DFT results

Q: What does r2SCAN give for LiIr3 in Imm2?
A: The phonon-limited resistivity at 300 K is 14.1 μΩ cm.

Q: What does r2SCAN give for KInO₂ in P6₃/mmc, No. 194?
A: The formation energy is -1.81 eV per atom.